First-principles data

Compound & Method & Result \\
\hline
gas-phase reaction MoO(NH$_2$)Cl$_3$ + NH$_3$ → MoO(NH$_2$)$_2$Cl$_2$ + HCl & ωB97X-D3(BJ) & Mo-Cl distance (reacting bond in the first reactant) 2.32 Å; Mo-Cl Mayer bond order (reacting bond in the first reactant) 1.02; Hirshfeld charge on the Mo in the first reactant 0.84 e; H-N distance (reacting bond in the second reactant) 1.01 Å; H-N Mayer bond order (reacting bond in the second reactant) 1.00 \\
gas-phase ligand exchange MoOCl3 + Al(N(CH3)2)3 → MoO(N(CH3)2)Cl2 + Al(N(CH3)2)2Cl & ωB97X-D3(BJ) & Mo-Cl distance (reacting bond in the first reactant) 2.24 Å; Mo-Cl Mayer bond order (reacting bond in the first reactant) 1.09; Hirshfeld charge on the Mo in the first reactant 0.76 e; Al-N distance (reacting bond in the second reactant) 1.78 Å; Al-N Mayer bond order (reacting bond in the second reactant) 1.11; Hirshfeld charge on the Al in the second reactant 0.58 e \\